Computed values

At the r2SCAN level, the (111) face of orthorhombic AgNbO3 [Pbcm, no. 57] shows a surface formation energy of 0.81 J/m2.
At the HSE06+D3 level, YScO3 [R-3, no. 148] shows a volume of 12.7 Å^3/atom.
At the r2SCAN level, Ti4VCN4 [R3m] shows a calculated band-gap energy of 0.00 eV.
According to r2SCAN+U+rVV10, Cd2Ni3O8 [C2/m, no. 12] has a ρ_calc of 6.35 g/cm3 and an energy above the convex hull of competing phases of 42 meV atom⁻¹.
According to r2SCAN, the (031) face of CsRb8AuO [Cmcm, no. 63] has a surface formation energy of 0.09 J/m2.
At the r2SCAN level, ScZr3Pd4Pt8 [I4/mmm, no. 139] shows a magnetic moment per atom of 0.00 μB/atom.
At the r2SCAN level, NaAgI2 [R-3m] shows an enthalpy of formation of -0.86 eV atom⁻¹.
According to r2SCAN+rVV10, YTe3 [P2_1/m, no. 11] has an a-axis plasma frequency of 1.66 eV, a plasma frequency along the b axis of 4.13 eV, a c-axis plasma frequency of 1.09 eV and an intraband plasma frequency maximised over crystal directions of 4.13 eV.
At the r2SCAN+D4 level, BiAsO3 [Pc] (remark: without LO-TO splitting) shows a highest Γ-point phonon frequency of 740 1/cm.
At the Boltzmann equation in PET-MAD, on a structure that the potential relaxed and DFT didn't level, TlAg2LaO4 [P-3m1, no. 164] (temperature: 300, grain: 50) shows an off-diagonal share of the lattice thermal conductivity at 300 K in an MLIP-based BTE calculation of 7.08 %, a MLIP-BTE ratio of four-phonon to total scattering for heat-conducting modes at T = 300 K of 7.1 %, a thermal-conductivity-weighted median phonon mean free path at 300 K from the BTE with a machine-learning interatomic potential of 9.1 nm, an aa component of the lattice thermal conductivity tensor at 300 K (phonon Boltzmann equation, ML interatomic potential) of 2.70 W/mK, a κ_lat along the b axis at 300 K from the phonon Boltzmann equation with a machine-learned potential of 2.70 W/mK and a c-axis κ_lat at 300 K from Boltzmann transport with a machine-learned force field of 3.24 W/mK.
According to r2SCAN, RhAlSi6 [R-3, no. 148] has a compression modulus of 126 GPa.
According to r2SCAN+rVV10, InZr2Se4 [P2/m, no. 10] has a compression modulus of 35 GPa.